Calculated properties

gaseous MoH(CO), name: carbonylhydridomolybdenum; r²SCAN-D4//ωB97X-D3(BJ); electronic spin-state splitting E_quartet − E_sextet 0.10 eV
gaseous Mo(PMe3)⁻, sextet, anion of: (trimethylphosphine)molybdenum; r²SCAN-D4//ωB97X-D3(BJ) (remark: the quartet is spin-contaminated, so the true gap may differ much); electronic spin-state splitting E_quartet − E_sextet 0.29 eV
gaseous MoCl(NCMe)2, name: bis(acetonitrile)chloromolybdenum; ωB97M-V//ωB97X-D3(BJ); electronic spin-state splitting E_quartet − E_sextet 0.22 eV
gaseous CrS⁻, sextet, anion of: chromium monosulfide; PBE0-D3(BJ)//ωB97X-D3(BJ) (remark: the quartet is spin-contaminated, so the true gap may differ much); electronic spin-state splitting E_quartet − E_sextet 0.61 eV
gaseous FeOF, name: fluorooxoiron; PBE0-D3(BJ)//ωB97X-D3(BJ) (remark: the quartet is spin-contaminated, so the true gap may differ much; a ground state's spin is unsure); electronic spin-state splitting E_quartet − E_sextet 0.18 eV
gaseous CrI2⁺, sextet, rearranged, cation of: chromium diiodide; PBE0-D3(BJ)//ωB97X-D3(BJ) (remark: the quartet is spin-contaminated, so the true gap may differ much); electronic spin-state splitting E_quartet − E_sextet 0.18 eV
gaseous NbCl⁻, sextet, anion of: niobium monochloride; ωB97M-V//ωB97X-D3(BJ) (remark: a ground state's spin is unsure); electronic spin-state splitting E_quartet − E_sextet 0.01 eV
gaseous MoCl(OH)⁻, sextet, anion of: chloro(hydroxo)molybdenum; B2GP-PLYP-D3(BJ)//ωB97X-D3(BJ); electronic spin-state splitting E_quartet − E_sextet 0.37 eV